Relaxed structures from a DFT study of the gas-phase ligand exchange MoOF4 + Al(C2H5)3 → MoO(C2H5)F3 + Al(C2H5)2F

They can include metastable forms and fragments. Learned potentials proposed many of the starting structures.

A free molecule (2 C, 3 F, 5 H, 1 Mo and 1 O atoms, singlet), relaxed in ωB97X-D3(BJ):
12
pbc="F F F"
Mo 1.372 -0.176 0.485
C -0.428 -0.606 -0.527
H -0.184 -0.724 -1.593
H -0.809 -1.557 -0.126
C -1.38 0.56 -0.271
H -0.972 1.508 -0.656
H -2.343 0.391 -0.778
H -1.595 0.679 0.803
F 1.66 0.869 -1.013
F 0.403 -0.805 1.931
F 1.861 1.281 1.522
O 2.416 -1.42 0.223

The products' complex (1 Al, 6 C, 4 F, 15 H, 1 Mo and 1 O atoms, singlet), relaxed in ωB97X-D3(BJ):
28
pbc="F F F"
Mo -1.352 -1.974 -0.67
F -0.303 -0.288 -1.648
F -2.692 -0.695 -0.72
F -1.467 -2.735 -2.325
F -0.794 -0.536 0.76
O -1.979 -3.069 0.375
Al -0.085 0.828 -0.254
C -1.306 2.345 -0.35
H -2.096 2.214 0.412
H -0.764 3.262 -0.055
C -1.954 2.543 -1.731
H -2.635 3.41 -1.757
H -2.539 1.659 -2.03
H -1.197 2.705 -2.518
C 1.792 0.982 0.27
H 2.297 1.696 -0.407
H 2.342 0.032 0.154
C 1.916 1.481 1.722
H 1.461 0.773 2.436
H 2.962 1.629 2.038
H 1.399 2.446 1.864
C 0.622 -2.491 -0.186
H 0.519 -3.456 -0.735
H 1.295 -1.834 -0.752
C 1.05 -2.695 1.251
H 0.352 -3.35 1.793
H 2.053 -3.151 1.286
H 1.103 -1.731 1.776

An intermediate (1 Al, 6 C, 4 F, 15 H, 1 Mo and 1 O atoms, singlet), relaxed in ωB97X-D3(BJ):
28
pbc="F F F"
Mo 1.493 -0.714 2.059
F 2.789 0.184 2.979
F 0.067 -1.498 0.841
F 2.692 -1.249 0.783
F 0.171 0.317 2.805
O 1.338 -2.082 2.945
Al -0.355 -0.063 -0.252
C 1.3 1.113 0.29
H 2.053 1.353 1.065
H 1.915 0.89 -0.598
C 0.515 2.428 0.09
H 1.197 3.268 -0.115
H -0.085 2.676 0.977
H -0.181 2.382 -0.767
C -2.103 0.514 0.407
H -2.523 1.273 -0.279
H -2.019 1.013 1.388
C -3.073 -0.676 0.512
H -2.712 -1.43 1.231
H -4.083 -0.376 0.84
H -3.192 -1.193 -0.457
C -0.046 -0.609 -2.103
H -0.95 -1.139 -2.456
H 0.017 0.295 -2.739
C 1.193 -1.491 -2.323
H 1.324 -1.785 -3.378
H 2.12 -0.98 -2.014
H 1.138 -2.42 -1.732

An intermediate (1 Al, 6 C, 4 F, 15 H, 1 Mo and 1 O atoms, singlet), relaxed in ωB97X-V:
28
pbc="F F F"
Mo 1.526 -0.642 2.036
F 2.849 0.248 2.921
F 0.061 -1.478 0.873
F 2.687 -1.229 0.746
F 0.225 0.413 2.786
O 1.358 -1.994 2.948
Al -0.376 -0.119 -0.28
C 1.284 1.103 0.279
H 2.155 1.27 0.945
H 1.786 0.924 -0.691
C 0.525 2.446 0.264
H 1.213 3.288 0.081
H 0.009 2.625 1.221
H -0.243 2.491 -0.528
C -2.123 0.51 0.346
H -2.522 1.266 -0.359
H -2.032 1.03 1.317
C -3.129 -0.65 0.473
H -2.791 -1.402 1.208
H -4.128 -0.31 0.798
H -3.269 -1.181 -0.485
C -0.048 -0.709 -2.118
H -0.931 -1.294 -2.441
H -0.048 0.181 -2.78
C 1.231 -1.531 -2.348
H 1.352 -1.839 -3.401
H 2.14 -0.967 -2.073
H 1.238 -2.451 -1.738

The reactants' complex (1 Al, 6 C, 4 F, 15 H, 1 Mo and 1 O atoms, singlet), relaxed in ωB97X-D3(BJ):
28
pbc="F F F"
Mo 0.62 -2.725 0.056
F -0.145 -1.106 0.705
F 1.545 -3.763 -1.121
F 2.203 -2.012 0.627
F -0.818 -2.78 -1.067
O 0.22 -3.768 1.241
Al -0.195 0.869 -0.032
C -0.278 0.216 -1.897
H -1.182 -0.409 -2.004
H -0.427 1.055 -2.6
C 0.967 -0.572 -2.325
H 0.797 -1.292 -3.142
H 1.46 -1.139 -1.501
H 1.784 0.099 -2.634
C 1.56 1.418 0.666
H 1.753 2.458 0.339
H 2.363 0.821 0.195
C 1.676 1.333 2.196
H 1.53 0.3 2.556
H 2.658 1.667 2.574
H 0.91 1.951 2.694
C -1.856 1.432 0.849
H -1.748 1.297 1.942
H -1.992 2.521 0.712
C -3.103 0.686 0.348
H -4.028 0.991 0.868
H -3.268 0.855 -0.73
H -3.005 -0.405 0.482
